transition-state theory on rev-vdW-DF2//r2SCAN+rVV10 predicts that aniline adsorbed on α-cristobalite SiO2(101) with 4.9 Cl per nm² (1.63 nm² cell, gas at 10 Pa) (remark: not checked against measurements) has a log10 of the equilibrium fractional coverage by the intact molecule at 250 °C, ignoring reactions of -9.3.
PBEsol on rescaled r2SCAN geometries gives a free-standing 0.62 nm thick (111) film of Cu in Fm-3m (3 atomic layers, with 9 H atoms/nm² adsorbed in an ordered layer on the top face, 300 K, current along [10-1]) (remark: not checked against measurements) a ballistic conductance normalised to width of 5.15 G₀/nm, a specific ballistic conductance Gb/A of 0.647 ×10¹⁵ S/m², a conductance per unit cross section relative to bulk in the ballistic limit of 0.547, an electrical conductivity normalized to the bulk value for the same constant relaxation time of 0.408 and a ballistic conductance relative to the clean film along the same crystal direction of 0.491.
HSE06 on r2SCAN geometries gives an O atom (bonded to 2 In and 2 Zn; 3.62 Å from the defect) at an O vacancy holding one H (charge +1; as H on metal; the missing O was bonded to 2 Ga and 1 Zn; nearest metals Ga at 1.8 Å, Ga at 2.0 Å, Zn at 2.7 Å, Zn at 2.9 Å and Zn at 3.2 Å) in amorphous phase of InGaZnO4 (3 K/ps quench) (remark: such values missed their lab check; a learned potential made the glass) a nuclear quadrupole coupling constant C_Q of ¹⁷O of -1.56 MHz.
RPBE gives a 3-atom Cu cluster on bare W-terminated WC(0001) (before reaction with the surface) (remark: the same calculation in r2SCAN+rVV10 missed its lab check; the heaped form may be barely stable, or a saddle) an energy of the heaped or upright form less the flat-lying form of 1.22 eV.
ωB97M-V//ωB97X-D3(BJ) gives the gas-phase dissociation ZrCpCl2⁺ → ZrCpCl⁺ + Cl (remark: not checked against measurements) a dissociation energy D_0 of 4.47 eV.
HSE06 on r2SCAN geometries predicts that an O atom (of a hydroxyl; neighbours Zn at 2.03 Å (which has 5 O), In at 2.18 Å (6 O), In at 2.36 Å (6 O); H at 1.000 Å; 1.0 Å from the defect) at interstitial H (charge -1; as a hydroxyl; nearest metals Zn at 2.5 Å, In at 2.6 Å, In at 2.8 Å, In at 2.9 Å and In at 2.9 Å) in a-InZnO (In:Zn = 5:1) (remark: such values missed their lab check; a learned potential made the glass; it may ionize in a larger cell; metals trap two of the electrons, and in HSE06 such forms are almost never as stable as charge +1; includes a lasting rearrangement of the glass) has a nuclear quadrupole coupling constant C_Q of ¹⁷O of -3.69 MHz and a quadrupolar asymmetry parameter ηQ of 0.69.
r2SCAN predicts that an O atom (bonded to 3 In and 1 Zn; 2.68 Å from the defect) at an O vacancy holding one H (charge +1; as H on metal; the missing O was bonded to 2 In and 2 Zn; nearest metals Zn at 1.8 Å, In at 2.1 Å, In at 2.5 Å, Zn at 2.6 Å and In at 3.1 Å) in In-Ga-Zn oxide (amorphous, 3:1:2 metal atomic ratio) (remark: not checked against measurements; a learned potential made the glass; without the cell's charged background, about 0.2 eV higher per unit of positive charge; with the core hole its sign may differ) has an O 1s XPS binding energy shift (initial-state approximation) referenced to the mean of all O sites in the defect-free film of 0.06 eV and a ΔEB(O 1s, initial state) with respect to the same site in the defect-free cell of 0.11 eV.
r2SCAN+rVV10//rev-vdW-DF2 predicts that CCCC_ad → 2 C2_ad on Ru(0001) (remark: not checked against measurements) has a ΔrE for separately adsorbed species of -0.38 eV.
vdW-DF2 gives Mo(CO)6 on clean NiAl(110) (molecular adsorbate, areal density 1.08 nm⁻²) (remark: at best metastable, as a reacted form is lower in r2SCAN+rVV10) a shortest C(adsorbate)-Ni(surface) bond length of 1.91 Å.
r2SCAN+rVV10//rev-vdW-DF2 gives splitting of chemisorbed CHC into adsorbed C2 and a hydrogen adatom on Si-terminated CoSi2(111) (remark: not checked against measurements) a ΔrE for separately adsorbed species of 0.44 eV.
rev-vdW-DF2 predicts that AlEt3 adsorbed on Mo(110), with half a layer of O in threefold hollows (2×1) (molecular adsorbate, areal density 0.89 nm⁻²) (remark: at best metastable, as a reacted form is lower in r2SCAN+rVV10) has a shortest Al(adsorbate)-O(surface) bond length of 1.88 Å.
LDA gives polar orthorhombic (Pca21) Hf0.5Zr0.5O2 with Pb on 9.38% of the cation sites and compensating vacancies on 4.69% of the O sites (stress-free, one quasi-random Zr15Hf14Pb3O61 cell) (remark: not checked against measurements) a cell parameter a of 5.242 Å, a lattice constant b of 4.989 Å and a lattice constant c of 5.078 Å.